At the harmonic transition-state theory on r2SCAN+rVV10//rev-vdW-DF2 level, CH3CC* dissociation to CH2CC* and H* on the Mo/N termination of β-Mo2N(001) (remark: the same calculation in rev-vdW-DF2 missed its lab check on barriers; the program warned about an electronic state) shows a log10 of the backward rate constant in s⁻¹ (300 °C, per site at unit coverages) of 5.3.
At the harmonic transition-state theory on r2SCAN+rVV10//rev-vdW-DF2 level, Mo(CO)2(ads) → Mo(CO)(ads) + CO(ads) on hexagonal MoSi2(10-11) (Si termination) (remark: the same calculation in rev-vdW-DF2 missed its lab check on barriers; only an estimate, as no saddle converged) shows a log10 of the backward rate constant in s⁻¹ (300 °C, per site at unit coverages) of 10.2.
According to harmonic transition-state theory on RPBE//rev-vdW-DF2, the reaction SiH4* + Cl* → SiH3* + HCl* on Co/Si-terminated CoSi(100) precovered with 8.5 Cl per nm² (lateral cell area: 1.17 nm²) (remark: the surface itself rearranges; the barrier may be too high, as the path starts above the reactants' lowest state; the layer rearranges into a higher form than its reference, and a lower one may exist) has a log10 of the backward rate constant in s⁻¹ (300 °C, per site at unit coverages) of -12.9.
At the harmonic transition-state theory on RPBE//rev-vdW-DF2 level, the reaction SiH2I2* → SiH2I* + I* on Ni/Si-terminated NiSi(111) precovered with 2.6 Si per nm² (1.16 nm² cell) shows a log10 of the backward rate constant in s⁻¹ (300 °C, per site at unit coverages) of 0.0 and a log10 of the reaction probability per collision from the gas (300 °C) of -11.2.
According to harmonic transition-state theory on RPBE//rev-vdW-DF2, the bond scission of adsorbed WOBr4 that gives WOBr3* and Br* on tungsten (110) (remark: a bond is so stretched that an adsorbate may be little more than its pieces; no saddle, as the path falls straight to the products; a reactant or product has no intact minimum) has a log10 of the backward rate constant in s⁻¹ (300 °C, per site at unit coverages) of 3.2.
According to harmonic transition-state theory on r2SCAN+rVV10//rev-vdW-DF2, the H-transfer step H2O(ad) + hfac(ad) → OH(ad) + hfacH(ad) on the (0001) facet of Ru (Hhfac: hexafluoroacetylacetone (enol), hfac: hexafluoroacetylacetonate) (remark: the same calculation in rev-vdW-DF2 missed its lab check on barriers) has a log10 of the backward rate constant in s⁻¹ (300 °C, per site at unit coverages) of 11.6.
According to harmonic transition-state theory on optB88-vdW//rev-vdW-DF2, dissociation of adsorbed WO2F into WO2* and F* on Si-terminated t-WSi2(112) (tetragonal) (remark: the same calculation in rev-vdW-DF2 missed its lab check on barriers; the surface itself rearranges) has a log10 of the backward rate constant in s⁻¹ (300 °C, per site at unit coverages) of 4.3.
According to harmonic transition-state theory on optB88-vdW//rev-vdW-DF2, the decomposition of surface-bound Si2H6 to surface-bound SiH3SiH2 and H on Mo(110) with 8.9 coadsorbed Cl atoms per nm² (lateral cell area: 1.12 nm²) (remark: the same calculation in rev-vdW-DF2 missed its lab check on clean surfaces' barriers; the layer rearranges into a higher form than its reference, and a lower one may exist; an adsorbed state may be short-lived; the barrier may be far too high, as the top wasn't joined to the reactant; getting through the layer probably has a higher barrier; no saddle, as the path falls straight to the products) has a log10 of the backward rate constant in s⁻¹ (300 °C, per site at unit coverages) of 7.2.
According to harmonic transition-state theory on r2SCAN+rVV10//rev-vdW-DF2, the surface reaction Ti(C2H5)I3* + H* → TiI3* + C2H6* on the Al-terminated Al3Ti(110) surface (remark: the same calculation in rev-vdW-DF2 missed its lab check on barriers) has a log10 of the backward rate constant in s⁻¹ (300 °C, per site at unit coverages) of -1.3.
According to harmonic transition-state theory on RPBE//rev-vdW-DF2, the reaction Al(C2H5)(acac)* → Al(C2H5)* + acac* on Al-terminated θ-CuAl2(001) (acac: acetylacetonate) (remark: the surface itself rearranges; DFT didn't follow the whole path) has a log10 of the backward rate constant in s⁻¹ (300 °C, per site at unit coverages) of 7.7.
At the harmonic transition-state theory on r2SCAN+rVV10//rev-vdW-DF2 level, COH(a) → OH(a) + C(a), TaSi2(10-12), Si termination (remark: the same calculation in rev-vdW-DF2 missed its lab check on barriers; the surface itself rearranges) shows a log10 of the backward rate constant in s⁻¹ (300 °C, per site at unit coverages) of -3.1.
According to harmonic transition-state theory on RPBE//rev-vdW-DF2, the elementary step SiCl3N(CH3)2* + * → N(CH3)2* + SiCl3* on Si-terminated TiSi2(111) in the C54 phase (remark: only an estimate, as no saddle converged) has a log10 of the backward rate constant in s⁻¹ (300 °C, per site at unit coverages) of -3.2 and a log10 of the reaction probability per collision from the gas (300 °C) of -23.3.
According to harmonic transition-state theory on RPBE//rev-vdW-DF2, cleavage of hydrogen from surface-bound CH3CH2CH2CH3, with CH3CH2CH2CH2 and H both staying adsorbed, on CoSi2(111) terminated by silicon has a log10 of the backward rate constant in s⁻¹ (300 °C, per site at unit coverages) of 0.6 and a log10 of the reaction probability per collision from the gas (300 °C) of -17.9.
According to harmonic transition-state theory on optB88-vdW//rev-vdW-DF2, the decomposition of surface-bound NH3 to surface-bound NH2 and H on Rh(111) with 6.0 coadsorbed N atoms per nm² (lateral cell area: 1.01 nm²) (remark: the same calculation in rev-vdW-DF2 missed its lab check on clean surfaces' barriers; the layer rearranges into a lower form than its reference; the layer has a lower arrangement that the search missed) has a log10 of the backward rate constant in s⁻¹ (300 °C, per site at unit coverages) of 5.5.
At the harmonic transition-state theory on rev-vdW-DF2 level, the conversion of adsorbed Ti(N(CH3)2)2Cl2 and AlI3 species into adsorbed Ti(N(CH3)2)2Cl and AlClI3 species on γ-TiAl(110) with Al termination (remark: this method missed its lab check on barriers; a bond is so stretched that an adsorbate may be little more than its pieces; only an estimate, as no saddle converged; a reactant or product has no intact minimum) shows a log10 of the backward rate constant in s⁻¹ (300 °C, per site at unit coverages) of 1.0.
According to harmonic transition-state theory on rev-vdW-DF2, the bond scission of adsorbed AlHF2 that gives AlF2* and H* on iridium (111) (remark: this method missed its lab check on barriers; no saddle was found on the path) has a log10 of the backward rate constant in s⁻¹ (300 °C, per site at unit coverages) of 13.0 and a log10 of the reaction probability per collision from the gas (300 °C) of 0.0.
According to harmonic transition-state theory on RPBE//rev-vdW-DF2, the decomposition of chemisorbed or physisorbed AlF2I to surface-bound AlFI and F on Al/Co-terminated CoAl(110) (remark: a bond is so stretched that an adsorbate may be little more than its pieces) has a log10 of the backward rate constant in s⁻¹ (300 °C, per site at unit coverages) of 5.4.
According to harmonic transition-state theory on optB88-vdW//rev-vdW-DF2, the reaction AlHF* → AlH* + F* on Al/Ir-terminated IrAl(110) (remark: the same calculation in rev-vdW-DF2 missed its lab check on barriers) has a log10 of the backward rate constant in s⁻¹ (300 °C, per site at unit coverages) of 11.8.
According to harmonic transition-state theory on RPBE//rev-vdW-DF2, cleavage of fluorine from surface-bound NbF2, with NbF and F both staying adsorbed, on NbSi2(10-12) terminated by silicon (remark: the saddle has no imaginary mode on a rigid slab) has a log10 of the backward rate constant in s⁻¹ (300 °C, per site at unit coverages) of 6.0.
At the harmonic transition-state theory on r2SCAN+rVV10//rev-vdW-DF2 level, Ta(HI)(NH)I4* → Ta(NH)I4* + HI* on the N-terminated ε-TaN(10-11) surface (remark: the same calculation in rev-vdW-DF2 missed its lab check on barriers; a reactant or product has no intact minimum; further bonds break past the saddle) shows a log10 of the backward rate constant in s⁻¹ (300 °C, per site at unit coverages) of -13.9.
At the harmonic transition-state theory on optB88-vdW//rev-vdW-DF2 level, the surface reaction SiIOCH(CH2N(CH3)2)(CH3)(ads) → dmap(ads) + SiI(ads) on δ-Ni2Si(100) (Ni termination, b < a < c) (dmap: 1-dimethylamino-2-propoxide) (remark: the same calculation in rev-vdW-DF2 missed its lab check on barriers; a bond is so stretched that an adsorbate may be little more than its pieces; further bonds break past the saddle) shows a log10 of the backward rate constant in s⁻¹ (300 °C, per site at unit coverages) of 6.6.